Calculated properties

Calculations on methoxo(methyl)bis(methylcyclopentadienyl)hafnium adsorbed on a full inhibitor layer of (dimethylamino)trimethylsilane (bound by SiMe3(NMe2) + H* → SiC3H9* + C2H7N; 2.8 per nm²), less one molecule per cell, on amorphous SiO2 with 4.1 OH per nm² (1.45 nm² cell) with HSE06-D3(BJ)//r2SCAN+rVV10 (remark: not checked against measurements; one patch of a glass that a learned potential made; the slab has a lower form) yield a molecular adsorption energy (negative if bound) of -1.04 eV.

With r2SCAN+rVV10, we obtain for bis(acetylacetonato)dicarbonylruthenium adsorbed on β-Si3N4(0001) with 6.0 OH and 6.0 NH per nm² (1.50 nm² cell) (remark: not checked against measurements; the slab has a lower form) a molecular adsorption energy (negative if bound) of -0.91 eV.

With rev-vdW-DF2//r2SCAN+rVV10, we obtain for tricarbonyl(trimethylenemethane)ruthenium adsorbed on a full inhibitor layer of acetic acid (bound by AcOH → C2H3O2* + ½ H2; 7.4 per nm²) on clean W(110) (1.48 nm² supercell) (remark: not checked against measurements) a molecular adsorption energy (negative if bound) of -0.31 eV.

Calculations on tricarbonyl(2,3-dimethylbutadiene)ruthenium adsorbed on a full inhibitor layer of (dimethylamino)trimethylsilane (bound by SiMe3(NMe2) → SiC5H14N* + ½ H2; 1.9 per nm²), less one molecule per cell, on clean Ru(0001) (1.57 nm² supercell) with optB88-vdW//r2SCAN+rVV10 (remark: not checked against measurements) yield a molecular adsorption energy (negative if bound) of -3.54 eV.